RuNiAl2 (space group P4/mmm)
functional: MACE-MPA-0 (machine-learned potential)
lowest optical phonon at the zone centre (negative if imaginary): 151.0 cm⁻¹